Simulation summary

- O dangling bond (backed by one Si) with added H near the interface of SiO2 on Si(111) (model 2), 0.7 Å into the amorphous SiO2 from interface 2: r²SCAN (remark: one site in one model; a lower structure may be missing; the same calculation in HSE06 missed its lab check) binding energy (positive if bound) relative to interstitial H 1.5 Å into the amorphous SiO2 (Fermi level at the VBM of Si) 2.53 eV, binding energy (positive if bound) relative to interstitial H 1.5 Å into the amorphous SiO2 (Fermi level at mid-gap of Si) 2.69 eV, binding energy (positive if bound) relative to interstitial H 1.5 Å into the amorphous SiO2 (Fermi level at the CBM of Si) 2.69 eV